Calculated properties

Crystal; System; Method; Remark; Result
vacuum-separated HfO₂ (111) slab containing 5 cation planes and constructed from the non-centrosymmetric orthorhombic structure (space group Pca2_1); polar axis c, at -1.5% biaxial strain, bare; r2SCAN+rVV10; "not checked against measurements; the k-mesh can miss a band edge"; "electron affinity E_vac − EC (bulk EC, surface with positive bound polarization charge) 1.26 eV; electron affinity from the bulk CBM at the negative polar surface 3.71 eV"
a free-standing (110) film of 6 cation layers cut from tetragonal (P42/nmc) ZrO2; indexed on a 3.6 × 3.6 × 5.2 Å cell, 1×2 cell, bare, held to its symmetry; HSE06 on r2SCAN+rVV10 geometries; "not checked against measurements; keeps its phase only while its symmetry is held; the k-mesh can miss a band edge"; bulk-referenced electron affinity (average of the two surfaces) 3.44 eV
unsupported 6-cation-layer Hf₀.₅Zr₀.₅O₂ (100) slab cleaved from the monoclinic P21/c phase; Hf and Zr in alternate planes, with 2 × (O added as a peroxide) on each face per 27 Å² cell; HSE06 on r2SCAN+rVV10 geometries; "not checked against measurements; the k-mesh can miss a band edge"; bulk-referenced electron affinity (average of the two surfaces) 4.74 eV